First-principles data

## CsNa2TaTeSe3 in Cm
SevenNet-0+D3(BJ) (machine-learned potential) results
remark: doubtful: it relaxed to a cell whose proportions differ from the given one's by over 8%
ΔEf: -0.93 eV/atom

## OsRuFe2P4 in Pm
PBEsol results
ΔEf: -0.62 eV/atom

## hexagonal LaIr3Ni2 in P6/mmm, hexagonal
PBEsol results
ΔEf: -0.40 eV/atom

## orthorhombic MoAu3 in Pmmn, orthorhombic
LDA results
remark: doubtful: it includes the strain energy of another functional's geometry
ΔEf: 0.30 eV/atom

## Na3Ag3Zn2NiO6 in P31m
vdW-DF2 results
remark: doubtful: it includes the strain energy of another functional's geometry
ΔEf: -1.10 eV/atom

## trigonal Cd2Zn4S5Se in P3m1, trigonal
r2SCAN results
ΔEf: -0.86 eV/atom

## monoclinic Na2YScTe4 in P2/m, monoclinic
mBEEF results
ΔEf: -1.43 eV/atom

## tetragonal ordered Ag2Ga2.5Al0.5 in P4/mmm, tetragonal
MACE-MPA-0 (machine-learned potential) results
ΔEf: 0.01 eV/atom

## cubic SrSiO3 in Pm-3m, cubic
SevenNet-l3i5+D3(BJ) (machine-learned potential) results
ΔEf: -2.85 eV/atom
measured: SrSiO3 (C2/c): formation enthalpy -371.2 kcal/mol (single crystal, 298 K)

## hexagonal TiMo2TaS8 in P-6m2, hexagonal
r2SCAN results
remark: doubtful: it includes the strain energy of another functional's geometry
ΔEf: -1.11 eV/atom

## Rh2NiAg3 in C2/m
r2SCAN results
ΔEf: 0.27 eV/atom

## tetragonal Y2MnNi4P3 in P-4m2, tetragonal
MS1 results
remark: doubtful: it includes the strain energy of another functional's geometry
ΔEf: -0.85 eV/atom